We ran r2SCAN on Fe<sub>Ti</sub> (site 1 of 2) in Ti<sub>3</sub>SrBa<sub>2</sub>O<sub>9</sub> (Pm, no. 6) (1 in 6) and found that its energy of substitution is 6.47 eV.
We ran PET-OMat-S (machine-learned potential) on Ge<sub>Si</sub> (next to 4 Pt, 3 Ti and 2 Zr) in Pt<sub>2</sub>TiZrSi<sub>2</sub> (Pmn2<sub>1</sub>, no. 31) (1 in 8) and found that its energy of substitution is 0.59 eV.
We ran revTPSS on N<sub>S</sub> (next to 3 Pt) in PtSnS<sub>2</sub>Se<sub>2</sub> (P3m1, no. 156) (1 in 8) (remark: doubtful: it includes the strain energy of another functional's geometry) and found that its energy of substitution is 3.38 eV.
When Se<sub>F</sub> in L-antimony(III) oxyfluoride (Pnma, no. 62) (1 in 8) is calculated with SevenNet-0+D3(BJ) (machine-learned potential), the energy of substitution is 3.76 eV.
When Ga<sub>Si</sub> in orthorhombic tridymite (silica) (C222<sub>1</sub>, no. 20) (1 in 12) is calculated with PBEsol, the energy of substitution is 5.79 eV.
When I substituting for Te in wurtzite MgTe (P63mc) (1 in 18) is calculated with r2SCAN (remark: doubtful: it includes the strain energy of another functional's geometry), the energy of substitution is 1.91 eV.
We ran MACE-MPA-0 (machine-learned potential) on C substituting for B (site 2 of 3) in MoB2 (P63/mmc) (1 in 32) and found that its energy of substitution is 2.20 eV.
When In substituting for Si (site 1 of 7) in SnSi7 (P3m1) (1 in 28) is calculated with rSCAN (remark: doubtful: it includes the strain energy of another functional's geometry), the energy of substitution is 0.87 eV.
When P<sub>Te</sub> (3-fold site) in PbSb<sub>2</sub>Te<sub>4</sub> (R-3m, no. 166) (1 in 16) is calculated with SevenNet-0 (machine-learned potential) (remark: doubtful: it includes the strain energy of another functional's geometry), the energy of substitution is 0.92 eV.
When Mg substituting for Li in LiZnN (F-43m) (1 in 16) is calculated with r2SCAN+D3(BJ) (remark: doubtful: it includes the strain energy of another functional's geometry), the energy of substitution is 1.56 eV.
When Pb<sub>Sn</sub> in Si<sub>2</sub>GeSn (P3m1, no. 156) (1 in 9) is calculated with SevenNet-l3i5 (machine-learned potential), the energy of substitution is 0.75 eV.
We ran MACE-MPA-0 (machine-learned potential) on Sb substituting for Pb in La5Pb3 (P63/mcm) (1 in 12) and found that its energy of substitution is -1.17 eV.
When Y<sub>La</sub> in TaLaMg<sub>2</sub>O<sub>6</sub> (R-3, no. 148) (1 in 4) is calculated with PBEsol, the energy of substitution is -0.46 eV.
We ran WC on Cd<sub>Zn</sub> (next to 4 Se) in Zn<sub>3</sub>MgS<sub>2</sub>Se<sub>2</sub> (P3m1, no. 156) (1 in 12) (remark: doubtful: it includes the strain energy of another functional's geometry) and found that its energy of substitution is 0.37 eV.
We ran LDA on Ga<sub>Ge</sub> (site 1 of 2) in Ge<sub>2</sub>SiN<sub>4</sub> (Cc, no. 9) (1 in 8) (remark: doubtful: it includes the strain energy of another functional's geometry) and found that its energy of substitution is 0.94 eV.
When Hf<sub>W</sub> in WNbCN (P3m1, no. 156) (1 in 9) is calculated with PBE (remark: doubtful), the energy of substitution is -2.15 eV.
When I<sub>S</sub> in Sn<sub>3</sub>SSe<sub>5</sub> (P3m1, no. 156) (1 in 4) is calculated with PBE+D3(BJ) (remark: doubtful), the energy of substitution is -0.01 eV.
When Zn<sub>Sn</sub> in SnInAg<sub>6</sub> (P4/mmm, no. 123) (1 in 4) is calculated with PET-MAD-S 1.6 (machine-learned potential), the energy of substitution is -0.10 eV.
When Te<sub>As</sub> in Sr<sub>4</sub>As<sub>2</sub>O (I4/mmm, no. 139) (1 in 10) is calculated with PBEsol, the energy of substitution is -0.07 eV.
When Mg<sub>Ga</sub> in GaAl<sub>3</sub>N<sub>4</sub> (Pm-3m, no. 221) (1 in 4) is calculated with PET-OMat-S+D3(BJ) (machine-learned potential), the energy of substitution is -0.93 eV.
We ran LDA on Te substituting for I in Ta2Se8I (I422) (1 in 4) (remark: doubtful: it includes the strain energy of another functional's geometry) and found that its energy of substitution is 1.65 eV.
When a vanadium dopant on a Mo site in MoWO<sub>6</sub> (P4mm, no. 99) (1 in 4) is calculated with PBE (remark: doubtful), the energy of substitution is 0.62 eV.
We ran MACE-MPA-0 (machine-learned potential) on V substituting for Ta in WTaTe4 (P-6m2) (1 in 4) (remark: doubtful: it includes the strain energy of another functional's geometry) and found that its energy of substitution is 0.36 eV.
When Hf<sub>Ti</sub> in TiB (titanium monoboride) (Pnma, no. 62) (1 in 16) is calculated with SevenNet-0 (machine-learned potential), the energy of substitution is 0.54 eV.